Computed values

formula  symmetry  method  result
tetragonal ordered Cd2Sn0.5Si0.5O4  #82  ωB97X  theoretical smallest direct gap 7.400 eV
CaAlAs  I4/mmm  OFR2  volume 21.0 Å³ per atom